Simulation summary

formula  method  oxygen coverage [ML]
oxygen on Ru(0001), after 30 L of O2 at 400 K  kinetic Monte Carlo on r2SCAN (VASP, hop ceiling: 20)  0.46
surface oxygen on a monolayer Pt film on Ru(0001) after 1 × 10⁻⁶ Torr·s of O$_2$ at 350 K  kinetic Monte Carlo on the mean of r2SCAN and BEEF-vdW  0.00
O on Rh(111) exposed to 5 L O$_2$ at 300 K  kinetic Monte Carlo on BEEF-vdW (VASP, hop ceiling: 5)  0.33
oxygen on W(110), after 30 L of O2 at 400 K  kinetic Monte Carlo on r2SCAN (VASP)  0.47
O on Pd(111) exposed to 1 L O$_2$ at 700 K  kinetic Monte Carlo on PET-MAD (a learned potential)  0.23
O on Mo(110) exposed to 1000 L O$_2$ at 300 K  kinetic Monte Carlo on PET-MAD (a learned potential)  0.76
surface oxygen on a monolayer Pt film on Ir(111) after 30 × 10⁻⁶ Torr·s of O$_2$ at 400 K  kinetic Monte Carlo on the mean of r2SCAN and BEEF-vdW  0.00
O on Os(0001) exposed to 100 L O$_2$ at 300 K  kinetic Monte Carlo on BEEF-vdW (Quantum ESPRESSO)  0.68